{"compound": "triclinic C28H22Ag2Cl2O8", "space_group": "P-1", "method": "r2SCAN+SOC", "VB spin splitting [meV]": 0.00, "α (VB spin splitting) [eV Å]": 0.00, "energy separation of the spin-split conduction bands [meV]": 0.00, "spin-splitting coefficient αCB [eV Å]": 0.00}
{"compound": "trigonal InYCaCl6", "space_group": "P-31c", "method": "r2SCAN+SOC", "VB spin splitting [meV]": 0.00, "α (VB spin splitting) [eV Å]": 0.00, "energy separation of the spin-split conduction bands [meV]": 0.00, "spin-splitting coefficient αCB [eV Å]": 0.00}